Calculated properties

| formula | space group | case | expt. | theory | remark | formation energy [eV atom⁻¹] |
|---|---|---|---|---|---|---|
| SrPtAs | P63/mmc | - | - | LDA | - | -1.02 |
| NiAl | P6/mmm | - | NiAl (B2, Pm-3m): formation enthalpy -120 kJ/mol | MACE-MPA-0 (machine-learned potential) | - | -0.48 |
| CdHg3Se4 | P-43m | - | - | LDA | - | -0.30 |
| cubic lead titanium tin oxide Pb2TiSnO6 | No. 225 | - | - | PBE | - | -1.80 |
| trigonal vanadium sulfide VS2 | No. 164 | ultrathin sheet, 1L nanosheet | - | LDA | - | -1.01 |
| beta-HfNI | - | - | - | PBE | doubtful: it includes the strain energy of another functional's geometry | -1.54 |
| ScInN2 | P2/m | - | - | SevenNet-l3i5 (machine-learned potential) | - | -0.81 |
| trigonal aluminum gallium antimonide Al3GaSb4 | No. 156 | - | - | MACE-MPA-0 (machine-learned potential) | - | -0.17 |